DFT results

Nb₃GaB₅ in P6̄2m, hexagonal
functional: r2SCAN, for the best-conducting or the mean polarisation
first plasmon energy Ep (best-conducting or mean polarisation): 22.58 eV

magnesium telluride (MgTe) in F4̄3m, cubic, temperature: 300
functional: Boltzmann equation in PET-MAD (on a structure that the potential relaxed and DFT didn't)
phonon mean free path at which the normalized cumulative κL reaches 0.5 (BTE with an MLFF, T = 300 K): 181.5 nm

Ac₂MgTe₇ in Cmmm, orthorhombic
functional: r2SCAN+rVV10, for the best-conducting or the mean polarisation
first plasmon energy Ep (best-conducting or mean polarisation): 2.36 eV

HoAgZn₂ in Fm3̄m, cubic
functional: GGA-PBEsol
formation energy from the elements: -0.31 eV atom⁻¹